isolated neutral Sr–Te atom pair, ΔE = E_pair − ΣE_atom, lowest electronic state identified by scalar-relativistic LDA (remark: not checked against measurements) -> interatomic potential at 0.3 Å 11476.2 eV, interatomic potential at 0.35 Å 7865.6 eV, interatomic potential at 0.4 Å 5419.8 eV, interatomic potential at 0.45 Å 3851.8 eV, interatomic potential at 0.5 Å 2841.2 eV, interatomic potential at 0.6 Å 1650.7 eV
COF2 adsorbed on hydroxylated α-Al2O3(0001), with 15.3 bridging OH per nm², coverage 0.73 per nm², intact by rev-vdW-DF2//r²SCAN+rVV10 (remark: not checked against measurements) -> ΔE_ads (negative means binding) -0.46 eV
methylated amorphous SiO2 as a model for SiOCH, with 2.8 Si–CH3 nm⁻² and 1.4 OH nm⁻², H2 adsorbed on a full inhibitor layer of butyl(dimethylamino)dimethylsilane (bound by SiMe2(nBu)(NMe2) + H* → SiC6H15* + C2H7N; 0.7 per nm²), 1.45 nm² of surface per supercell by transition-state theory on rev-vdW-DF2//r²SCAN+rVV10 (remark: r2SCAN+rVV10 missed its lab check on layers' densities and losses; one patch of a glass that a learned potential made; the slab may have a lower form) -> base-10 logarithm of the rate constant for desorption of the intact molecule in s⁻¹ at 150 °C 11.2, base-10 logarithm of the rate constant for desorption of the intact molecule in s⁻¹ at 250 °C 11.1, base-10 logarithm of the rate constant for desorption of the intact molecule in s⁻¹ at 350 °C 11.0, base-10 logarithm of the rate constant for desorption of the intact molecule in s⁻¹ at 450 °C 10.9
the reaction Ru(chd)* + O* → Ru(cyclo[CH2CHCHCHCHCH])* + OH* on Ru(10-15), chd: 1,3-cyclohexadiene by harmonic transition-state theory on RPBE//rev-vdW-DF2 (remark: the barrier may be far too high, as the path may not begin at the reactant's lowest pose) -> log10 of the forward reaction rate per site in s⁻¹ at unit coverages and 200 °C -2.7, log10 of the forward reaction rate per site in s⁻¹ at unit coverages and 300 °C 0.0, log10 of the forward reaction rate per site in s⁻¹ at unit coverages and 400 °C 2.0, log10 of the backward rate constant in site⁻¹ s⁻¹ at 300 °C and unit coverages -0.9
hcp zinc (space group #194), r2SCAN-optimized geometry by DFT-HSE06 -> areal ballistic conductance for transport normal to the (0001) plane 0.847 ×10¹⁵ S/m², areal ballistic conductance for transport normal to the (10-10) plane 0.704 ×10¹⁵ S/m², areal ballistic conductance for transport normal to the (11-20) plane 0.751 ×10¹⁵ S/m², areal ballistic conductance for transport normal to the (10-11) plane 0.763 ×10¹⁵ S/m²
CsCl-structured NiAl(110) dosed with 4.3 O atoms per nm² at random positions and annealed, mean over 2 configurations, 93 Å² surface unit cell by r²SCAN + Boltzmann transport (remark: this method missed its lab check on pure metals) -> diffuse scattering fraction 1 - p (0 for specular scattering) 0.837, Δρ·d per surface, thick-film limit, averaged over current directions 11.58 μΩ cm nm, one surface's contribution to (ρ − ρ0)d in a thick film with current along [001] 7.42 μΩ cm nm, one surface's contribution to (ρ − ρ0)d in a thick film with current along [1-10] 15.77 μΩ cm nm
D019 Al3Y(0001) under a thin melt-quenched TiN layer, layer with 44 atoms nm⁻², mean of 2 structures, cell cross-section 137 Å² by DFT-r2SCAN (remark: a learned potential made the layer) -> mean Al–N bond distance across the interface between added atoms and substrate 2.02 Å, mean Al–Ti bond distance across the interface between added atoms and substrate 2.92 Å, mean Y–N bond distance across the interface between added atoms and substrate 2.39 Å, mean Y–Ti bond distance across the interface between added atoms and substrate 3.29 Å
the aqueous reaction CH3C(O)OOH + [SiH2(BH3)(SiH2OH)]⁻ → CH3COOH + [SiH2(BH3)(OSiH2OH)]⁻, undissociated molecules at 1 mol/L in pure water, no explicit solvent by LC-ωPBE-D3(BJ)/SMD//B3LYP-D4 (remark: checked against only a few measurements) -> free-energy change ΔG from reactants to products at 25 °C -526.9 kJ mol⁻¹